the transition state of the gas-phase abstraction IrH(PF3)4 + NH2 → Ir(PF3)4 + NH3, doublet path
functional: ωB97X-D3(BJ)
Ir···H separation in the bond undergoing cleavage: 1.67 Å
breaking-bond Ir-H MBO: 0.61
length of the developing nitrogen–hydrogen bond: 1.71 Å
Mayer bond order of the developing nitrogen–hydrogen bond: 0.13